Relaxed structures from a DFT study of CH2C(N)NC adsorbed on Al/Ru-terminated RuAl(110)

They can include metastable forms and reference structures, such as a clean host or a free molecule. Learned potentials proposed many of the starting structures, and made any amorphous part.

A slab (Al32C3H2N2Ru32), relaxed in rev-vdW-DF2 with the first 32 atoms held:
71
Lattice="10.3674 0 0 -3.4558 9.7744 0 0 0 25" pbc="T T F"
Ru 0.864 1.222 6
Al 3.456 1.222 6
Ru 6.048 1.222 6
Al 8.639 1.222 6
Al 0 3.665 6
Ru 2.592 3.665 6
Al 5.184 3.665 6
Ru 7.776 3.665 6
Ru -0.864 6.109 6
Al 1.728 6.109 6
Ru 4.32 6.109 6
Al 6.912 6.109 6
Al -1.728 8.553 6
Ru 0.864 8.553 6
Al 3.456 8.553 6
Ru 6.048 8.553 6
Al 0 0 8.116
Ru 2.592 0 8.116
Al 5.184 0 8.116
Ru 7.776 0 8.116
Ru -0.864 2.444 8.116
Al 1.728 2.444 8.116
Ru 4.32 2.444 8.116
Al 6.912 2.444 8.116
Al -1.728 4.887 8.116
Ru 0.864 4.887 8.116
Al 3.456 4.887 8.116
Ru 6.048 4.887 8.116
Ru -2.592 7.331 8.116
Al 0 7.331 8.116
Ru 2.592 7.331 8.116
Al 5.184 7.331 8.116
Ru 0.857 1.224 10.2
Al 3.447 1.218 10.202
Ru 6.039 1.227 10.211
Al 8.624 1.22 10.202
Al -0.011 3.663 10.23
Ru 2.582 3.657 10.192
Al 5.181 3.67 10.223
Ru 7.765 3.667 10.234
Ru -0.859 6.108 10.206
Al 1.738 6.114 10.236
Ru 4.32 6.125 10.234
Al 6.928 6.089 10.215
Ru 0.878 8.543 10.214
Al -1.714 8.561 10.198
Al 3.464 8.565 10.237
Ru 6.055 8.564 10.212
Al 5.442 7.257 12.235
Ru 2.557 0.025 12.293
Al 5.118 0.054 12.285
Ru 4.252 2.442 12.293
Ru 9.441 2.38 12.299
Al 1.662 2.465 12.349
Ru 0.84 4.891 12.303
Al 3.407 4.89 12.261
Ru -2.448 7.318 12.284
Al -3.446 9.76 12.312
Ru 7.718 0.026 12.41
Al 6.853 2.405 12.36
Al 8.643 4.846 12.376
Al 0.044 7.36 12.356
Ru 6.029 4.833 12.48
Ru 2.553 7.384 12.457
N 4.302 8.042 13.484
C 5.135 5.459 13.993
C 3.669 7.226 14.392
N 4.344 6.036 14.768
C 2.329 7.499 14.75
H 2.042 8.533 14.943
H 1.791 6.738 15.316

A slab (Al32C3H2N2Ru32), relaxed in rev-vdW-DF2 with the first 32 atoms held:
71
Lattice="10.3674 0 0 -3.4558 9.7744 0 0 0 25" pbc="T T F"
Ru 0.864 1.222 6
Al 3.456 1.222 6
Ru 6.048 1.222 6
Al 8.639 1.222 6
Al 0 3.665 6
Ru 2.592 3.665 6
Al 5.184 3.665 6
Ru 7.776 3.665 6
Ru -0.864 6.109 6
Al 1.728 6.109 6
Ru 4.32 6.109 6
Al 6.912 6.109 6
Al -1.728 8.553 6
Ru 0.864 8.553 6
Al 3.456 8.553 6
Ru 6.048 8.553 6
Al 0 0 8.116
Ru 2.592 0 8.116
Al 5.184 0 8.116
Ru 7.776 0 8.116
Ru -0.864 2.444 8.116
Al 1.728 2.444 8.116
Ru 4.32 2.444 8.116
Al 6.912 2.444 8.116
Al -1.728 4.887 8.116
Ru 0.864 4.887 8.116
Al 3.456 4.887 8.116
Ru 6.048 4.887 8.116
Ru -2.592 7.331 8.116
Al 0 7.331 8.116
Ru 2.592 7.331 8.116
Al 5.184 7.331 8.116
Ru 0.862 1.227 10.23
Al 3.451 1.234 10.204
Ru 6.04 1.21 10.213
Al 8.663 1.222 10.221
Al 5.175 3.649 10.228
Al 0 3.654 10.228
Ru 2.593 3.681 10.217
Ru 7.767 3.679 10.227
Ru -0.853 6.105 10.203
Al 1.725 6.126 10.207
Ru 4.322 6.092 10.208
Al 6.92 6.123 10.188
Al 3.447 8.535 10.209
Al -1.736 8.552 10.232
Ru 0.855 8.559 10.203
Ru 6.039 8.558 10.203
Al 7.039 2.3 12.212
Ru 2.622 0.068 12.299
Al -1.698 4.879 12.318
Ru 0.862 4.941 12.295
Al 3.4 4.929 12.3
Ru 6.025 4.891 12.341
Ru 2.558 7.339 12.313
Al 5.152 7.288 12.332
Ru 7.738 7.281 12.302
Ru 4.355 9.678 12.289
Al 1.737 9.761 12.32
Al 1.742 2.507 12.357
Ru 4.307 2.485 12.421
Al -0.054 7.378 12.351
Al -3.417 9.741 12.356
Ru -0.829 2.419 12.479
N 5.945 3.188 13.466
C 8.58 2.78 14.068
C 6.375 3.249 14.806
N 7.759 3.012 14.957
H 4.509 3.675 15.703
C 5.57 3.491 15.862
H 5.971 3.493 16.873

A slab (Al32C3H2N2Ru32), relaxed in rev-vdW-DF2 with the first 32 atoms held:
71
Lattice="10.3674 0 0 -3.4558 9.7744 0 0 0 25" pbc="T T F"
Ru 0.864 1.222 6
Al 3.456 1.222 6
Ru 6.048 1.222 6
Al 8.639 1.222 6
Al 0 3.665 6
Ru 2.592 3.665 6
Al 5.184 3.665 6
Ru 7.776 3.665 6
Ru -0.864 6.109 6
Al 1.728 6.109 6
Ru 4.32 6.109 6
Al 6.912 6.109 6
Al -1.728 8.553 6
Ru 0.864 8.553 6
Al 3.456 8.553 6
Ru 6.048 8.553 6
Al 0 0 8.116
Ru 2.592 0 8.116
Al 5.184 0 8.116
Ru 7.776 0 8.116
Ru -0.864 2.444 8.116
Al 1.728 2.444 8.116
Ru 4.32 2.444 8.116
Al 6.912 2.444 8.116
Al -1.728 4.887 8.116
Ru 0.864 4.887 8.116
Al 3.456 4.887 8.116
Ru 6.048 4.887 8.116
Ru -2.592 7.331 8.116
Al 0 7.331 8.116
Ru 2.592 7.331 8.116
Al 5.184 7.331 8.116
Ru 0.873 1.22 10.219
Al 3.464 1.232 10.216
Al 8.689 1.28 10.179
Al -0.001 3.669 10.213
Ru 2.583 3.668 10.204
Al 5.175 3.655 10.203
Ru 7.769 3.674 10.222
Ru -0.857 6.106 10.217
Al 1.731 6.113 10.229
Ru 4.328 6.1 10.217
Al 6.926 6.108 10.209
Al -1.72 8.539 10.203
Al 3.418 8.48 10.155
Ru 0.866 8.563 10.243
Ru 6.042 8.56 10.217
Ru 6.084 1.194 10.251
Ru 4.337 9.707 12.19
Ru 2.535 0.001 12.298
Ru 4.253 2.517 12.303
Al 6.818 2.519 12.311
Ru 0.846 4.873 12.313
Ru 6.031 4.891 12.296
Ru -2.556 7.323 12.302
Al 5.27 7.269 12.308
Al -3.438 9.734 12.319
Al 5.034 0.112 12.393
Al 1.672 2.45 12.359
Al 8.639 4.865 12.377
Al 3.419 4.955 12.353
Al 0.038 7.325 12.358
Ru 2.685 7.421 12.441
Ru 9.397 2.351 12.492
N 2.963 9.185 13.559
C 8.194 1.252 13.697
N 7.647 0.986 14.825
C 3.271 9.697 14.846
H 2 8.415 15.959
C 2.714 9.236 15.991
H 2.989 9.676 16.946

A slab (Al32C3H2N2Ru32), relaxed in rev-vdW-DF2 with the first 32 atoms held:
71
Lattice="10.3674 0 0 -3.4558 9.7744 0 0 0 25" pbc="T T F"
Ru 0.864 1.222 6
Al 3.456 1.222 6
Ru 6.048 1.222 6
Al 8.639 1.222 6
Al 0 3.665 6
Ru 2.592 3.665 6
Al 5.184 3.665 6
Ru 7.776 3.665 6
Ru -0.864 6.109 6
Al 1.728 6.109 6
Ru 4.32 6.109 6
Al 6.912 6.109 6
Al -1.728 8.553 6
Ru 0.864 8.553 6
Al 3.456 8.553 6
Ru 6.048 8.553 6
Al 0 0 8.116
Ru 2.592 0 8.116
Al 5.184 0 8.116
Ru 7.776 0 8.116
Ru -0.864 2.444 8.116
Al 1.728 2.444 8.116
Ru 4.32 2.444 8.116
Al 6.912 2.444 8.116
Al -1.728 4.887 8.116
Ru 0.864 4.887 8.116
Al 3.456 4.887 8.116
Ru 6.048 4.887 8.116
Ru -2.592 7.331 8.116
Al 0 7.331 8.116
Ru 2.592 7.331 8.116
Al 5.184 7.331 8.116
Ru 0.863 1.224 10.216
Al 3.45 1.217 10.22
Ru 6.038 1.219 10.195
Al 8.643 1.22 10.215
Al 0 3.667 10.202
Ru 2.597 3.663 10.214
Al 5.184 3.664 10.211
Ru 7.775 3.667 10.22
Ru -0.876 6.126 10.22
Al 1.722 6.102 10.204
Ru 4.324 6.102 10.242
Al 6.908 6.102 10.239
Ru 6.058 8.546 10.227
Al -1.718 8.57 10.186
Ru 0.87 8.551 10.229
Al 3.464 8.555 10.187
Ru -0.827 2.444 12.303
Al 6.953 2.396 12.3
Ru 4.303 2.453 12.288
Al -1.73 4.895 12.318
Ru 0.856 4.87 12.289
Ru 2.514 7.417 12.26
Ru -0.892 9.762 12.299
Ru 4.281 9.762 12.287
Al 10.334 -0.001 12.361
Al 5.14 0.054 12.353
Al 1.751 2.437 12.354
Ru 6.058 4.753 12.405
Al 3.398 4.923 12.386
Ru -2.589 7.341 12.435
Al -0.02 7.316 12.377
Al 5.164 7.358 12.359
N 4.62 5.9 13.576
C 7.163 6.906 14.135
C 5.571 5.416 14.434
C 5.757 4.007 14.546
H 4.855 3.375 14.576
N 6.501 6.337 15.025
H 6.586 3.652 15.161

A slab (Al32C3H2N2Ru32), relaxed in rev-vdW-DF2 with the first 32 atoms held:
71
Lattice="10.3674 0 0 -3.4558 9.7744 0 0 0 25" pbc="T T F"
Ru 0.864 1.222 6
Al 3.456 1.222 6
Ru 6.048 1.222 6
Al 8.639 1.222 6
Al 0 3.665 6
Ru 2.592 3.665 6
Al 5.184 3.665 6
Ru 7.776 3.665 6
Ru -0.864 6.109 6
Al 1.728 6.109 6
Ru 4.32 6.109 6
Al 6.912 6.109 6
Al -1.728 8.553 6
Ru 0.864 8.553 6
Al 3.456 8.553 6
Ru 6.048 8.553 6
Al 0 0 8.116
Ru 2.592 0 8.116
Al 5.184 0 8.116
Ru 7.776 0 8.116
Ru -0.864 2.444 8.116
Al 1.728 2.444 8.116
Ru 4.32 2.444 8.116
Al 6.912 2.444 8.116
Al -1.728 4.887 8.116
Ru 0.864 4.887 8.116
Al 3.456 4.887 8.116
Ru 6.048 4.887 8.116
Ru -2.592 7.331 8.116
Al 0 7.331 8.116
Ru 2.592 7.331 8.116
Al 5.184 7.331 8.116
Ru 0.87 1.215 10.208
Al 3.45 1.229 10.207
Ru 6.046 1.23 10.2
Al 8.635 1.241 10.223
Al 0.008 3.653 10.201
Ru 2.588 3.665 10.212
Al 5.173 3.665 10.22
Ru 7.774 3.67 10.219
Ru -0.837 6.091 10.219
Ru 4.323 6.093 10.185
Al 6.958 6.12 10.234
Al -1.722 8.508 10.209
Al 3.436 8.529 10.197
Ru 0.865 8.554 10.219
Ru 6.046 8.582 10.23
Al 1.749 6.129 10.255
Al 5.282 7.228 12.149
Al 5.089 0.052 12.317
Ru 4.253 2.468 12.307
Al 6.818 2.493 12.318
Ru 0.863 4.829 12.302
Al -1.694 4.861 12.345
Ru 6.074 4.858 12.298
Al -3.28 9.71 12.279
Ru -0.825 9.704 12.28
Ru 7.598 0.091 12.352
Al 1.701 2.398 12.356
Ru 9.459 2.354 12.428
Al 3.45 4.918 12.35
Al 0.084 7.276 12.352
Ru 2.707 7.425 12.428
Ru -2.561 7.263 12.459
C 9.035 0.76 13.541
N 4.496 8.268 13.576
C 5.687 8.365 14.234
N 6.231 9.652 14.303
C 6.596 7.241 14.438
H 6.101 6.302 14.721
H 7.458 7.466 15.079
